Calculated properties

At the r2SCAN molecular dynamics level, one impact of a neutral 25 eV Xe atom on clean Si(100) surface with the p(2×2) buckled-dimer reconstruction (at normal incidence, lateral offsets 1.79 Å from Si at the top and 0.84 Å from Si 1.4 Å down from the top, surface at 0 K) (remark: one trajectory, not a mean) shows a kinetic energy of the remaining atoms at the end of the simulation (802 fs) of 4.09 eV, a ΔPE at the last time step (802 fs) of 7.76 eV and an energy dissipated by the damping representing the surrounding solid by the end of the 802 fs run of 11.23 eV.

According to r2SCAN-D4/SMD//B3LYP-D4, SiH3-SiH3 as a silicon cluster model, Si-Si bond oxidized by H2O2(aq) (4 extra explicit H2O, [etchant] = 1 M, multistep oxidation, not the lowest path found) (remark: this method missed its lab check) has an overall free-energy barrier ΔG‡ (25 °C, largest climb from the reactants or any earlier minimum) of 95.4 kJ mol⁻¹.

At the harmonic transition-state theory on optB88-vdW//rev-vdW-DF2 level, the reaction CH4* → CH3* + H* on Si-terminated tetragonal MoSi2(112) precovered with 6.5 CH3 per nm² (supercell area of 1.24 nm²) (remark: the same calculation in rev-vdW-DF2 missed its lab check on clean surfaces' barriers; the surface itself rearranges; the layer rearranges into a higher form than its reference, and a lower one may exist; an adsorbed state may be short-lived; the layer has a lower arrangement that the search missed; may include a further rebuilding of the surface) shows a log10 of the reverse rate constant in s⁻¹ at 300 °C, per site at unit coverages of 1.1.

At the LAK ΔSCF on r2SCAN geometries level, a Ga atom (neighbours O at 1.80, 1.86 and 1.91 Å; H at 1.66 Å; nearest metal Ga at 2.95 Å; 1.6 Å from the defect) at an O vacancy holding one H (charge +1; as H on metal; the missing O was bonded to 3 Ga; nearest metals Ga at 1.6 Å, Ga at 1.9 Å, Ga at 3.0 Å, Ga at 3.2 Å and Ga at 3.6 Å) in amorphous Ga-Zn oxide (Ga:Zn = 5:1) (remark: not checked against measurements; a learned potential made the glass; includes a lasting rearrangement of the glass; without the cell's charged background, about 0.2 eV higher per unit of positive charge) shows a Ga 2p chemical shift in binding energy, referenced to the average of all Ga sites in the defect-free film of 0.50 eV.

According to harmonic transition-state theory on r2SCAN+rVV10//rev-vdW-DF2, the reaction Ru(cod)(CO)3* → Ru(cod)(CO)2* + CO* on Ru(0001) precovered with 7.5 CO per nm² (1.59 nm² cell, cod: 1,5-cyclooctadiene) (remark: the same calculation in rev-vdW-DF2 missed its lab check on clean surfaces' barriers; may be too fast, as any rise to the separated fragments isn't counted) has a log10 of the probability of reaction per impinging gas molecule at 300 °C, provided the layer does not block it of 0.0.

At the DFT-r2SCAN level, WC (P-6m2) (WC-type structure, in shear on (11-20) along [0001], other stresses relaxed) shows a shear component of the Cauchy stress at an imposed shear strain of 21% of 42.4 GPa, a shear component of the Cauchy stress at an imposed shear strain of 24.5% of 41.6 GPa and a shear component of the Cauchy stress at an imposed shear strain of 28% of 38.9 GPa.

According to r2SCAN+rVV10, the band of the rock of CH3 bonded to Si (mixed with the antisymmetric Si-C stretch of CH3 bonded to Si; motion of the slab's own bonds; the 2nd highest in wavenumber of 3 such; 6 modes per cell) at the reacting site after the step O-H* + SiMe3(NMe2) → O-SiMe3* + HNMe2 on α-cristobalite SiO2(101) surface with 2.4 trimethylsiloxy and 2.4 OH groups per nm² (1.6 nm² surface cell) (remark: one of several forms of this termination; the product may have lower forms; less sure, as it couples to atoms that were held) has a relative contribution of the named vibration to the band of 73 %.

According to HSE06-D3(BJ)//r2SCAN+rVV10, the ligand transfer F* + HfCl4 → Cl* + HfFCl3, which hands Cl to a top Li atom (originally bonded to 5 F) on (100)-oriented LiF surface (1.18 nm² supercell) (remark: r2SCAN+rVV10 missed its lab check on barriers; no saddle was found) has a reaction barrier with respect to the adsorbed reactant of 1.28 eV.

At the DFT-PBEsol level, the band of the bend of OH bonded to two Hf (mixed with the antisymmetric Hf-O stretch of OH bonded to two Hf; the 5th highest in wavenumber of 5 such; one mode per cell) at the reacting site before the step O-H* + HfCl4 → O-HfCl3* + HCl on hydroxylated m-HfO2(001) surface at a bridging OH coverage of 7.6 nm⁻² (1.1 nm² surface cell) (remark: not checked against measurements; less sure, as it couples to atoms that were held) shows an out-of-plane IR intensity per cell of 0.6 km/mol.

According to HSE06 on r2SCAN+rVV10 geometries, antipolar orthorhombic (Pbca) Hf0.25Zr0.75O2 doped with 3.12 cat.% Sr, charge-compensated by oxygen vacancies on 1.56% of the O sites (zero stress, one Zr24Hf7SrO63 special quasirandom structure (SQS)) (remark: not checked against measurements) has a calculated energy gap (counting any defect levels) of 5.41 eV.

At the r2SCAN-D4//ωB97X-D3(BJ) level, the gas-phase protolysis RuCp2 + CH3SH → Ru(CH3S)Cp + CpH (remark: the same calculation in ωB97M-V missed its lab check on activation energies; the saddle lies below the separated products; part of the path wasn't followed, so the barrier may be higher) shows a ΔH‡(298 K) relative to separated reactants on the singlet surface of 128.8 kJ mol⁻¹.

At the transition-state theory with Eckart tunneling on ωB97M-V//ωB97X-D3(BJ) level, the metathesis reaction PtF6 + BCl3 → PtClF5 + BCl2F in the gas phase (remark: not checked against measurements; in ωB97M-V at 300 °C it's limited by collisions, so only an upper bound; overstated, as the saddle lies below the reactants; strong spin-orbit coupling is left out) shows a common logarithm of the limiting high-pressure reaction probability per collision at 100 °C of 0.0, a common logarithm of the limiting high-pressure reaction probability per collision at 200 °C of 0.0, a common logarithm of the limiting high-pressure reaction probability per collision at 300 °C of 0.0 and a common logarithm of the limiting high-pressure reaction probability per collision at 400 °C of 0.0.

At the DFT-r2SCAN level, an O vacancy near the interface of orthorhombic HfO2(100) on amorphous SiO2 (3.0 Å into the orthorhombic HfO2 from interface 2, at a site bonded to 4 Hf) (remark: one site in one model; the defect moves or rebonds away from this site; a nearby site is lower; a lower state of another sort isn't counted; the same calculation in HSE06 missed its lab check) shows a CTL (+2/0) relative to the o-HfO2 VBM of 3.21 eV.

At the DFT-PBEsol level, rock salt AlN with Zn on 12.5% of the cation sites and Ge on 12.5% of the cation sites (stress-free, one quasi-random Al36Zn6Ge6N48 cell) (remark: not checked against measurements) shows a unit-cell edge length a of 4.098 angstrom.

At the r2SCAN on HSE06 geometries level, Ag on Zn's site next to Na on Zn's site in wurtzite ZnO (P63mc) (charge 0, spin 1, about Cs symmetry, nucleus: Zn with 4 O at 1.95 to 2.01 Å, 3.25 Å from the atom with the most spin, mean of 2 alike) shows an eQV_zz/h (⁶⁷Zn) of 9.95 MHz and a N↑ − N↓ in the atom's Voronoi cell of 0.009 electrons.

At the ωB97M-V/SMD//B3LYP-D4 level, the breaking of the Si-O bond in a cluster model of SiO2, SiF3-OSiH3, on reaction with HF2⁻ in the aqueous phase (without additional explicit water molecules, etchant 1 mol L⁻¹, associative route) (remark: this method missed its lab check; with so few waters the separated reactants lie too high, so the etchant seems too reactive) shows a Gibbs free energy of the first intermediate (adduct) relative to the separated reactants at 25 °C of -33.4 kJ mol⁻¹, a ΔG(separated reactants → TS2) for Si–F bond formation with transfer of H at 25 °C of 27.2 kJ mol⁻¹, a G_rel of intermediate 2 (adduct, 25 °C, reference: reactants at infinite separation) of -50.0 kJ mol⁻¹, a TS3 free energy vs. free reactants (Si-O bond rupture, 25 °C) of -37.8 kJ mol⁻¹ and a Gibbs free energy change from the separated reactants to the product complex at 25 °C of -54.6 kJ mol⁻¹.

At the HSE06 ΔSCF level, an O atom (bonded to 2 Ga at 1.81 to 1.82 Å with an angle of 110°; 3.7 Å from the defect's centre; 4.4 Å into the amorphous InGaZnO4 from the interface) at a Ga vacancy with added 2 H (charge -1; 4.0 Å into the amorphous InGaZnO4 from the interface) in a stack of a-HfO2/a-InGaZnO4 stack (remark: atoms' shifts narrowly missed their lab check; one small model of the interface; includes a wider rearrangement of the stack; the passivant doesn't stay bonded at the defect) shows an O 1s BE shift (reference: mean peak position inside the amorphous InGaZnO4, defect absent) of -0.30 eV.

According to optB88-vdW//rev-vdW-DF2, Ir(MeCp)(chd) adsorbed on Ir(211) precovered with 5.5 H per nm² (1.82 nm² cell, chd: 1,3-cyclohexadiene) (remark: the same calculation in rev-vdW-DF2 missed its lab check on clean surfaces; an adsorbate's ring lies on the surface, and has nearly left its metal) has an adsorbate binding energy (negative = attractive) of -3.42 eV.

At the DFT-r2SCAN level, a pair made of an O self-interstitial and Ta at the Hf position (O_i–Ta_Hf) in ordered Hf0.5Zr0.5O2 (Pc) (polar orthorhombic phase, Hf and Zr in alternate (001) planes, charge +1, on the O site with 2 Zr at 2.04 to 2.16 Å and 1 Hf at 2.13 Å, atom: O with 1 O at 1.45 Å, 2 Zr at 2.10 to 2.14 Å and 1 Hf at 2.70 Å, part of the defect) shows a ground-state Bader charge of O of -0.70 e.

According to rev-vdW-DF2//r2SCAN+rVV10, Hf(NMe2)4 adsorbed on bare anatase TiO2(001) (coverage 0.78 per nm², reacted: split into HfC6H18N3 (on O and Ti) and C2H6N (on Ti), 1 Hf-N bond opened) (remark: not checked against measurements; the real surface's reconstruction is left out; the surface is metastable, as it has a lower form; other products may be lower) has a reactive adsorption energy relative to the gas-phase molecule (negative = exothermic) of -4.56 eV.

At the LAK on r2SCAN geometries level, an O atom (bonded to 2 In and 2 Zn; 3.83 Å from the defect) at an O vacancy holding one H (charge -1; as H on metal; the missing O was bonded to 2 In and 2 Zn; nearest metals Zn at 1.5 Å, In at 1.7 Å, Zn at 2.1 Å, In at 2.5 Å and In at 3.5 Å) in a-InGaZnO (In:Ga:Zn = 2:1:3) (remark: such values missed their lab check; a learned potential made the glass; it may ionize in a larger cell; metals trap two of the electrons, and in HSE06 such forms are almost never as stable as charge +1) shows a NQCC C_Q for ¹⁷O of -2.16 MHz.

According to DFT-PBEsol, a single Pt adatom on 3% biaxially tensile-strained Ti(0001) (remark: not checked against measurements) has a surface migration energy by the hopping mechanism, easiest direction of 0.281 eV.

At the RPBE//r2SCAN+rVV10 level, the etch step (*N)(*O)2Si(NH2) + HCl(g) → (*O)2SiCl(NH2) + *NH (HCl breaking the Si-N back bond) on amorphous Si2N2O with 1.7 NH2, 3.4 OH and 3.4 NH per nm² (at the Si that starts bonded to O at 1.63, O at 1.64, N at 1.71 and N at 1.72 Å, whose 1.72 Å bond breaks, 1.18 nm² cell) (remark: not checked against measurements; its edge-sharing tetrahedra may be unusually reactive; one patch of a glass that a learned potential made; one site of one small amorphous model; the surface is metastable, as it has a lower form) shows an E_rxn (product minus isolated reactants) of 0.63 eV.

According to r2SCAN+rVV10, PH3 on the fluorinated (111) surface of bixbyite Y2O3 carrying 9.3 F atoms per nm² (adsorbed without dissociation, 0.52/nm²) (remark: one of several forms of this termination) has a shortest interfacial P-Y bond, adsorbate P to substrate Y of 3.05 angstrom and a largest adsorption-induced change in P-H bond length of -0.007 angstrom.